First-principles data

a-SiO2 with 2.1 OSiMe3/nm² and 2.1 OH/nm², O atom (in C3H6O2; bonded to H and C; donating an H bond to O) of reacted EtCOOH (turned into C4H9O2 (with CH3 from the slab, on Si)), coverage 0.69 per nm²; r2SCAN+rVV10 (remark: one small patch, and a learned potential made the glass; the surface is metastable, as it has a lower form; other products may be lower); bond length O-H 0.97 Å; bond length O-C 1.42 Å; hydrogen-bond length from H to its acceptor (donated to O) 2.10 Å; height above the adsorbate-free surface's top heavy atom -1.3 Å
reaction Ru(C2H5)Cp(CO)2* → RuCp(CO)2* + C2H5* on Ru(10-15) precovered with 4.1 C2H5 per nm², 1.69 nm² cell; harmonic transition-state theory on rev-vdW-DF2 (remark: this method missed its lab check on clean surfaces' barriers; may be too fast, as any rise to the separated fragments isn't counted); log10 of the forward rate constant in s⁻¹ (200 °C) 6.6; log10 of the forward rate constant in s⁻¹ (300 °C) 7.8; log10 of the forward rate constant in s⁻¹ (400 °C) 8.7
monoclinic ZrO2 [P21/c], C on O's site next to F on O's site, charge 0, spin 1/2, on the O site with 4 Zr at a mean 2.21 Å and the O site with 3 Zr at a mean 2.09 Å, about C1 symmetry, nucleus: O with 4 Zr at 2.15 to 2.30 Å, 2.59 Å from the atom with the most spin; r2SCAN on HSE06 geometries (remark: this charge is never the stable one; in a test radical the isotropic part was over 25% off the all-electron value); isotropic ¹⁷O hyperfine coupling a -25.7 MHz; axial ¹⁷O hyperfine coupling b (A∥ = a + 2b) -9.84 MHz
4H-silicon carbide, S–vacancy defect pair (S_{C}–v_{C}), 4H polytype, charge +1, spin 1/2, on the hexagonal site of C and the quasi-cubic site of C, about Cs symmetry, nucleus: Si with 4 C at 1.87 to 1.90 Å, 3.07 Å from the atom with the most spin, mean of 2 alike; PBEsol on HSE06 geometries; net spin on the atom (in its Voronoi cell) 0.013 electrons
uncovered (100) face of copper, Cl atom (in ClH2Si; bonded to Si, and to Cu of the surface) of reacted SiH2Cl2 (split into ClH2Si (on Cu) and Cl (on Cu)), coverage 0.99 per nm²; PBEsol ΔSCF on r2SCAN+rVV10 geometries (remark: not checked against measurements; other products may be lower); core-level Cl 2p3/2 binding-energy shift (relative to Cl bonded to Si in gaseous SiH2Cl2, after adding the adsorbate-free surface's work function) -2.57 eV
bond-breaking step IrCl(CO)3* → Ir(CO)3* + Cl* on oxygen-precovered iridium (111), 7.8 O nm⁻², 1.03 nm² cell; harmonic transition-state theory on rev-vdW-DF2 (remark: this method missed its lab check on clean surfaces' barriers; may be too fast, as any rise to the separated fragments isn't counted); log10 of the forward rate constant in s⁻¹ (200 °C) 4.3; log10 of the forward rate constant in s⁻¹ (300 °C) 5.7; log10 of the forward rate constant in s⁻¹ (400 °C) 6.7; log10 of the reaction probability per collision from the gas (300 °C, if the layer doesn't block it) 0.0
bare (110)-oriented RuO2 surface, ordered monolayer of the amine C12H27N (R-NH2 → RNH2*, R = dodecyl); rev-vdW-DF2 (remark: not checked against measurements; r2SCAN+rVV10's magnetism here may be an artefact; a small difference, which magnifies errors; at one density or more, without spin, though the layer may be magnetic); reaction energy per added molecule (on going from 2.55 to 3.40 per nm², negative if favourable) -2.2 eV
amorphous GaZnO_x (Ga/Zn = 2/1), O atom (bonded to 2 Ga and 2 Zn; 3.33 Å from the defect) at interstitial H (charge -1; as a hydroxyl; nearest metals Zn at 2.4 Å, Ga at 2.4 Å, Ga at 2.4 Å, Zn at 2.5 Å and Ga at 2.6 Å); HSE06 on r2SCAN geometries (remark: such values missed their lab check; a learned potential made the glass; metals trap two of the electrons; includes a lasting rearrangement of the glass); quadrupole coupling C_Q of ¹⁷O 2.49 MHz
HfZrO4 (HZO) [Pc], Ta–Y defect pair (Ta_{Hf}–Y_{Zr}), an ordered alloy, in its lowest form at each charge; r2SCAN (remark: not checked against measurements); lowest principal value of the elastic dipole (positive if it expands the crystal) (charge 0) 2.3 eV; middle principal value of the elastic dipole (positive if it expands the crystal) (charge 0) 3.2 eV; highest principal value of the elastic dipole (positive if it expands the crystal) (charge 0) 7.0 eV
hydroxylated monoclinic HfO2(-111) surface bearing 2.3 terminal OH and 2.3 bridging OH per nm², reaction O-SiH(NMe2)2* + H2O → O-SiH(NMe2)(OH)* + HNMe2 (co-reactant's ligand exchange; following O-H* + SiH(NMe2)3 → O-SiH(NMe2)2* + HNMe2; the grafted Si is bonded to one O of the surface), 1.31 nm² cell; HSE06-D3(BJ)//r2SCAN+rVV10 (remark: not checked against measurements; includes a rearrangement after desorption; the by-product is still bonded); desorption energy of the gaseous product -0.22 eV
wurtzite aluminum nitride [P63mc], Ga–S defect pair (Ga_{Al}–S_{N}), charge 0, spin 1/2, about Cs symmetry; r2SCAN on HSE06 geometries; net spin on all the Al atoms 0.27 electrons; net spin on all the Ga atoms 0.29 electrons; net spin on all the N atoms 0.45 electrons; net spin on all the S atoms 0.00 electrons
gas-phase conversion of Ta(OH)3I2 to Ta(OH)4I via protonolysis by H2O with release of HI; ωB97M-V//ωB97X-D3(BJ) (remark: this method missed its lab check on transition metals' reaction enthalpies); reaction enthalpy at 298 K -12.0 kJ/mol; Gibbs energy of reaction at 100 °C and 1 bar -9.0 kJ/mol; Gibbs energy of reaction at 200 °C and 1 bar -8.7 kJ/mol; Gibbs energy of reaction at 300 °C and 1 bar -8.5 kJ/mol; Gibbs energy of reaction at 400 °C and 1 bar -8.5 kJ/mol